Calculated properties

compound, case, theory, remark, excess specific resistance relative to the clean boundary [fΩ m²], resistance-area product [fΩ m²], average reflection probability R [%], areal Landauer conductance [×10¹⁵ S/m²]
Ti at the Σ3 (110) twist grain boundary in bcc Mo, "substituting for Mo, 4.75 solute atoms per nm²", r2SCAN + Landauer transport, this method missed its lab check on pure metals' clean boundaries; the solute hardly binds there; the solute's site lies off the boundary plane; the solute changed the boundary's structure; may not be converged, 0.253, 1.01, 54.0, 0.5325